Simulation summary

KPuO<sub>2</sub>(CO<sub>3</sub>) (#194) by r²SCAN → E<sub>form</sub> -2.5 eV per atom
Rb<sub>2</sub>Bi<sub>2</sub>(SeO<sub>3</sub>)<sub>3</sub>F<sub>2</sub> (#8) by r²SCAN → c<sub>v</sub> at 298 K 0.366 J/(g K)
Ga<sub>4</sub>SnSb<sub>2</sub>Te (#121), electrons by HSE06 + SOC → thermoelectric power (TEP) at 900 K with doping of 1e+18 per cubic centimetre -461 μV/K, thermoelectric power (TEP) at 900 K with doping of 1e+19 per cubic centimetre -333 μV/K, thermoelectric power (TEP) at 900 K with doping of 1e+20 per cubic centimetre -190 μV/K
Ba<sub>6</sub>Te<sub>2</sub>Se<sub>3</sub>S (#12) by r2SCAN+rVV10 → mean phonon frequency ⟨ω⟩ for Ba atoms 85 cm⁻¹, mean phonon frequency ⟨ω⟩ for Te atoms 90 cm⁻¹, mean phonon frequency ⟨ω⟩ for Se atoms 106 cm⁻¹, mean phonon frequency ⟨ω⟩ for S atoms 151 cm⁻¹
Rb2Zr(IO3)6 (R-3) by r²SCAN → F<sub>vib</sub> including zero-point energy at 50 K 60 meV atom⁻¹, F<sub>vib</sub> including zero-point energy at 100 K 57 meV atom⁻¹, F<sub>vib</sub> including zero-point energy at 200 K 42 meV atom⁻¹, F<sub>vib</sub> including zero-point energy at 298 K 19 meV atom⁻¹, F<sub>vib</sub> including zero-point energy at 600 K -88 meV atom⁻¹, F<sub>vib</sub> including zero-point energy at 1000 K -285 meV atom⁻¹
K<sub>6</sub>CuSi<sub>2</sub>O<sub>8</sub> (#2) by r2SCAN and HSE06 → optical dielectric constant 2.46, ionic dielectric constant 4.13, refractive index (RI) 1.57, refractive index anisotropy (Δn) 0.099, optical reflectivity at photon energies below E<sub>g</sub> 0.049, electronic polarizability α<sub>e</sub> 22.5 Å³ per formula unit
Rb3Ta(O2)4 (I-42m) by r²SCAN (remark: signs depend on the cell's orientation) → piezoelectric constant e<sub>14</sub> -0.10 C/m², piezoelectric constant e<sub>36</sub> -0.36 C/m²
Bi<sub>10</sub>Te<sub>3</sub> (#166) by r2SCAN+rVV10 (remark: without LO-TO splitting) → top zone-centre optical mode 135 cm⁻¹
Ca3MgSe4 (P4/mmm), electrons by HSE06 + SOC → (PF/τ)_max (300 K) 5.8 ×10¹⁰ W/(m K² s), (PF/τ)_max (600 K) 21 ×10¹⁰ W/(m K² s), (PF/τ)_max (900 K) 44 ×10¹⁰ W/(m K² s)
double perovskite Sr<sub>2</sub>SmSbO<sub>6</sub> by r²SCAN (remark: without LO-TO splitting) → top zone-centre optical mode 729 cm⁻¹
chalcopyrite ZnSiP<sub>2</sub> (#122), at 300 K by r²SCAN → cutoff frequency for 50% of the phonon heat transport 49 cm⁻¹, cutoff frequency for 90% of the phonon heat transport 107 cm⁻¹
zircon-type ScPO<sub>4</sub>, holes by HSE06 + SOC → thermoelectric power (TEP) at room temperature with doping of 1e+18 per cubic centimetre 643 μV/K, thermoelectric power (TEP) at room temperature with doping of 1e+19 per cubic centimetre 445 μV/K, thermoelectric power (TEP) at room temperature with doping of 1e+20 per cubic centimetre 251 μV/K, thermoelectric power (TEP) at room temperature with doping of 1e+21 per cubic centimetre 92 μV/K